Simulation summary

Calculations on PtAg$_3$ (Pm$\bar{3}$m) with LAK (remark: not checked against measurements) yield a ρ₀λ product (constant mean free path approximation) of 10.7 ×10⁻¹⁶ Ω m².